Calculated properties

TaMoRuCoRh4 (space group Amm2) | MACE-MPA-0 (machine-learned potential) | volume: 14.2 Å³ per atom